{"formula": "TaAsS", "sg": "Immm", "xc": "HSE", "formation energy [eV per atom]": -0.73}
{"formula": "Ni5Pr", "sg": "P6/mmm", "xc": "MGGAC", "spin polarisation near the Fermi level [%]": -42.47, "largest spin moment on one atom [μB]": 1.842}